First-principles data

## gaseous Mo(cyclo[C(CHCH3)CHCHCHCHCH])(PhEt), PhEt: ethylbenzene
ωB97X-D3(BJ) results
μ: 0.64 D

## gaseous AlCl2(hfac), name: dichloro(hexafluoroacetylacetonato)aluminium
ωB97M-V without VV10//ωB97X-D3(BJ) results
dipole moment μ: 3.88 D

## gaseous AsMe2(NiPr2)
PBE0-D3(BJ) results
molecular dipole moment: 0.94 D
highest occupied molecular orbital eigenvalue, ε_HOMO: -5.83 eV
computed ε_LUMO − ε_HOMO: 5.63 eV
zero-point vibrational energy (ZPVE): 705.9 kJ mol⁻¹
molar entropy under standard conditions of pressure, 298 K: 500 J/(mol K)
harmonic IR peak position of the most intense band: 3119 cm^-1

## gaseous Sn(iPr), name: isopropyltin
ωB97M-V without VV10//ωB97X-D3(BJ) results
dipole moment μ: 0.62 D

## gaseous SnMe3(SMe), name: (methanethiolato)trimethyltin
ωB97M-V without VV10//ωB97X-D3(BJ) results
dipole moment μ: 2.02 D

## gaseous TaF5(NHMe2)
PBE0-D3(BJ) results
molecular dipole moment: 5.21 D
highest occupied molecular orbital eigenvalue, ε_HOMO: -9.53 eV
computed ε_LUMO − ε_HOMO: 7.99 eV
zero-point vibrational energy (ZPVE): 282.8 kJ mol⁻¹
molar entropy under standard conditions of pressure, 298 K: 456 J/(mol K)
harmonic IR peak position of the most intense band: 636 cm^-1

## gaseous SiMe3(OH)
PBE0-D3(BJ) results
molecular dipole moment: 1.30 D
highest occupied molecular orbital eigenvalue, ε_HOMO: -7.99 eV
computed ε_LUMO − ε_HOMO: 7.66 eV
zero-point vibrational energy (ZPVE): 326.9 kJ mol⁻¹
molar entropy under standard conditions of pressure, 298 K: 370 J/(mol K)
harmonic IR peak position of the most intense band: 888 cm^-1

## pair of neutral O and Fe atoms in vacuum, lowest electronic state found, positive if the Fe end is positive
scalar-relativistic r²SCAN results
electric dipole moment μ(r = 0.9 Å): -3.87 D
electric dipole moment μ(r = 1 Å): -2.69 D
electric dipole moment μ(r = 1.1 Å): -0.06 D
electric dipole moment μ(r = 1.2 Å): 0.92 D
electric dipole moment μ(r = 1.3 Å): 1.90 D
electric dipole moment μ(r = 1.4 Å): 2.83 D

## pair of neutral B and I atoms in vacuum, lowest electronic state found, positive if the I end is positive
scalar-relativistic r²SCAN results
electric dipole moment μ(r = 0.5 Å): 3.26 D
electric dipole moment μ(r = 0.6 Å): 1.83 D
electric dipole moment μ(r = 0.7 Å): -2.33 D
electric dipole moment μ(r = 0.8 Å): -1.76 D
electric dipole moment μ(r = 0.9 Å): 0.14 D
electric dipole moment μ(r = 1 Å): 0.55 D

## an isolated pair of neutral O and Xe atoms, lowest electronic state found, positive if the Xe end is positive
scalar-relativistic r²SCAN results
electric dipole moment μ(r = 1.8 Å): 3.51 D
electric dipole moment μ(r = 2 Å): 3.88 D
electric dipole moment μ(r = 2.2 Å): 1.70 D
electric dipole moment μ(r = 2.4 Å): 1.50 D
electric dipole moment μ(r = 2.6 Å): 1.21 D
electric dipole moment μ(r = 2.8 Å): 0.91 D

## gaseous Se(SH)2, name: bis(sulfanyl)selenium
ωB97M-V without VV10//ωB97X-D3(BJ) results
dipole moment μ: 0.04 D

## gaseous In(C17H30N3)(Me)2 (C17H30N3 has SMILES C1CCC(N=C([N-]C2CCCCC2)N2CCCC2)CC1), from the crystal with space group Pbcn, 4 formula units per primitive cell, hypothetical packing copied from the Al analogue
rev-vdW-DF2 results
μ: 3.77 D
average length of the In–N bonds: 2.243 Å
average length of the In–C bonds: 2.177 Å

## gaseous GeMe3(NEtMe), name: (ethylmethylamino)trimethylgermane
ωB97M-V without VV10//ωB97X-D3(BJ) results
dipole moment μ: 0.50 D

## gaseous SnCl(NH2)3
PBE0-D3(BJ) results
molecular dipole moment: 0.46 D
highest occupied molecular orbital eigenvalue, ε_HOMO: -7.79 eV
computed ε_LUMO − ε_HOMO: 6.60 eV
zero-point vibrational energy (ZPVE): 203.5 kJ mol⁻¹
molar entropy under standard conditions of pressure, 298 K: 396 J/(mol K)
harmonic IR peak position of the most intense band: 557 cm^-1

## gaseous Co(OH), name: hydroxocobalt
ωB97M-V without VV10//ωB97X-D3(BJ) results
remark: spin-contaminated
dipole moment μ: 3.33 D

## pair of neutral Cs and Lu atoms in vacuum, lowest electronic state found, positive if the Lu end is positive
scalar-relativistic r²SCAN results
electric dipole moment μ(r = 1.5 Å): -0.17 D
electric dipole moment μ(r = 1.6 Å): -0.64 D
electric dipole moment μ(r = 1.8 Å): -1.79 D
electric dipole moment μ(r = 2 Å): -2.40 D
electric dipole moment μ(r = 2.2 Å): -3.15 D
electric dipole moment μ(r = 2.4 Å): -4.15 D

## gaseous AlF3(thf), name: trifluoro(tetrahydrofuran)aluminium
ωB97M-V without VV10//ωB97X-D3(BJ) results
dipole moment μ: 7.27 D

## gaseous WO2HI
PBE0-D3(BJ) results
molecular dipole moment: 2.64 D
highest occupied molecular orbital eigenvalue, ε_HOMO: -8.72 eV
computed ε_LUMO − ε_HOMO: 5.18 eV
zero-point vibrational energy (ZPVE): 37.9 kJ mol⁻¹
molar entropy under standard conditions of pressure, 298 K: 341 J/(mol K)
harmonic IR peak position of the most intense band: 1027 cm^-1

## gaseous iPr-fmd, name: the neutral radical of the N,N'-diisopropylformamidinato ligand
ωB97M-V without VV10//ωB97X-D3(BJ) results
dipole moment μ: 1.65 D

## pair of neutral Ir and Pb atoms in vacuum, lowest electronic state found, positive if the Pb end is positive
scalar-relativistic r²SCAN results
electric dipole moment μ(r = 1.6 Å): 1.24 D
electric dipole moment μ(r = 1.8 Å): 1.36 D
electric dipole moment μ(r = 2 Å): 0.67 D
electric dipole moment μ(r = 2.2 Å): 1.19 D
electric dipole moment μ(r = 2.4 Å): 1.72 D

## gaseous ScBr3
PBE0-D3(BJ) results
molecular dipole moment: 0.01 D
orbital energy of the HOMO, ε_HOMO: -8.53 eV
computed HOMO–LUMO separation: 5.31 eV
zero-point vibrational energy (ZPVE): 7.0 kJ mol⁻¹
molar entropy in the standard state at 298 K: 358 J/(mol K)

## gaseous BH2(iBu)
PBE0-D3(BJ) results
molecular dipole moment: 0.67 D
highest occupied molecular orbital eigenvalue, ε_HOMO: -8.66 eV
computed ε_LUMO − ε_HOMO: 7.43 eV
zero-point vibrational energy (ZPVE): 370.7 kJ mol⁻¹
molar entropy under standard conditions of pressure, 298 K: 342 J/(mol K)
harmonic IR peak position of the most intense band: 2637 cm^-1

## gaseous Zr(MeCp)(OiPr)3
PBE0-D3(BJ) results
molecular dipole moment: 0.95 D
highest occupied molecular orbital eigenvalue, ε_HOMO: -6.59 eV
computed ε_LUMO − ε_HOMO: 6.34 eV
zero-point vibrational energy (ZPVE): 1063.8 kJ mol⁻¹
molar entropy under standard conditions of pressure, 298 K: 714 J/(mol K)
harmonic IR peak position of the most intense band: 1199 cm^-1

## pair of neutral S and Ti atoms in vacuum, lowest electronic state found, positive if the Ti end is positive
scalar-relativistic r²SCAN results
electric dipole moment μ(r = 1.6 Å): 2.80 D
electric dipole moment μ(r = 1.8 Å): 3.80 D